Simulation summary

At the r2SCAN+rVV10 level, Rb3Ta2NCl10 (space group I4/mmm, no. 139) shows a conduction-band effective mass of 1.90 m0.

At the r2SCAN+rVV10 level, In2HfI6 (space group R-3) shows a bulk modulus of elasticity of 13.6 GPa.

At the r2SCAN+rVV10 level, LiCaBi (space group P-62m, no. 189) shows a hole eff. mass (ab plane) of 0.65 m0 and a c-axis hole effective mass of 0.19 m0.

According to r²SCAN, SrPd3Ge2 (space group Imma, no. 74) has an average QTAIM atomic volume of Sr of 18.8 Å^3, an average QTAIM atomic volume of Pd of 20.2 Å^3 and an average QTAIM atomic volume of Ge of 16.3 Å^3.

At the r2SCAN+rVV10 level, AgBiSe2 (space group Fdd2, no. 43) shows an average Ag Bader charge of 0.38 e, an average Bi Bader charge of 1.11 e and an average Se Bader charge of -0.75 e.

At the r2SCAN+rVV10 level, C9H7NS2 (space group P2_1/c, no. 14) shows a conduction-band effective mass of 6.20 m0.

According to r²SCAN, ZrTi5Ni6 (space group Cmmm, no. 65) has a main component V_zz of the EFG tensor at Zr of -4.70 ×10²¹ V/m², an asymmetry parameter of the electric field gradient at Zr of 0.04, a magnitude of the Zr quadrupole coupling constant of 20.0 MHz and a position of the highest-frequency peak in the zirconium NQR spectrum of 6.00 MHz.

According to r²SCAN, Ba3Ga2Al2 (space group Immm, no. 71) has an average Ba Bader charge of 1.14 e, an average Ga Bader charge of -1.76 e and an average Al Bader charge of 0.05 e.

According to r2SCAN+rVV10 shifted to the HSE06 gap, BaLa2Se4 (space group Cmcm, no. 63) has a static index of refraction (electronic only) of 2.44, an electronic contribution to the dielectric constant of 5.96, an index of refraction at 589 nm of 2.64, a zero-frequency electronic birefringence Δn(0) of 0.033, a birefringence at 589 nm of 0.065 and a photon energy hν at the 1 per micron onset of direct absorption of 2.50 eV.

At the r²SCAN level, Zr3NbZn2 (space group P4/mmm) shows a Zr 4d orbital occupancy per atom of 3.3, a zirconium 4d band centre (filled states only, Fermi level at zero) of -1.46 eV, a Nb 4d orbital occupancy per atom of 4.4, a niobium 4d band centre (filled states only, Fermi level at zero) of -1.26 eV, a Zn 3d orbital occupancy per atom of 9.9 and a zinc 3d band centre (filled states only, Fermi level at zero) of -7.15 eV.

According to r²SCAN, CaZnGa6 (space group P4/mmm, no. 123) has a main component V_zz of the EFG tensor at Ca of 0.04 ×10²¹ V/m².

According to r²SCAN, Li4P2O7 (space group P2_1/c, no. 14) has a r2SCAN-calculated gap in the absence of spin-orbit effects of 6.54 eV.